Task: estimate the r²SCAN result for BiNaTe$_2$ [R$\bar{3}$m] (treated as non-magnetic).
Answer: E$_f$ -0.65 eV per atom